Calculated properties

We ran SevenNet-l3i5 (machine-learned potential) on Cu<sub>5</sub>ZnSe (space group No. 123) (remark: without LO-TO splitting) and found that its highest Γ-point phonon frequency is 217 cm^-1.